(010) SnBa2Ge surface (Amm2), 10.3 Å film / DFT-LDA / surface formation energy 0.96 J m⁻²
InGaS2 (C2/c) / HSE / average electron effective mass 0.29 m_e
(110) GaCoMo surface (F-43m), 11.8 Å film / mBEEF / workfunction 4.48 eV
Ga2ScYLa (F222) / r²SCAN / D_calc 5.288 g/cm3 / mean NN distance 2.865 Å / average distance from Sc to its 8 nearest neighbors 3.085 Å / average distance from Y to its 8 nearest neighbors 3.085 Å